clean silicon (111) surface with its 2×2 adatom–rest-atom reconstruction, S atom (in SH; bonded to H, and to Si of the surface) of reacted H2S (split into SH (on Si) and H (on Si)), coverage 0.65 per nm² by r²SCAN ΔSCF on r²SCAN+rVV10 geometries (remark: its lab check passed, but had no case like this; the real surface's full reconstruction is left out; other products may be lower) → EB(S 2p3/2) (adsorbate-free surface E_vac = 0, calibrated to one experimental line) 167.23 eV
OH-terminated m-HfO2(-111) (terminal OH: 2.3 nm⁻², bridging OH: 2.3 nm⁻²), S atom (bonded to 3 F, and to O of the surface) of intact adsorbed SF4, coverage 0.76 per nm² by r²SCAN ΔSCF on r²SCAN+rVV10 geometries (remark: its lab check passed, but had no case like this; partly dissociated, with a bond stretched by over 18%; at best metastable, as a reacted form is lower; less sure, as electrons probably drifted into a level that the hole pulls down; functionals disagree widely) → EB(S 2p3/2) (adsorbate-free surface E_vac = 0, calibrated to one experimental line) 175.21 eV